the reaction Ir(acac)3* → Ir(CH3C(O)CC(CH3)O)(acac)2* + H* on Ir(211) precovered with 4.4 Al per nm², 1.82 nm² cell, acac: acetylacetonate
functional: optB88-vdW//rev-vdW-DF2
remark: the same calculation in rev-vdW-DF2 missed its lab check on clean surfaces' barriers
activation energy from the adsorbed reactant: 0.41 eV
E$_{TS}$ relative to the gas-phase reactant: -2.62 eV

surface reaction CH$_{3}$CHCH$_{2}$(ads) → CH$_{3}$CHCH(ads) + H(ads) on ScSi(010) with mixed Sc/Si termination (c < a < b)
functional: rev-vdW-DF2
remark: this method missed its lab check
activation energy from the adsorbed reactant: 0.83 eV
E$_{TS}$ relative to the gas-phase reactant: 0.02 eV